Simulation summary

| Formula | System | Method | Theoretical band-gap energy [eV] |
|---|---|---|---|
| orthorhombic KCNS | uniaxial strain ∥ [100]: +3% | HSE06@PBE | 5.20 |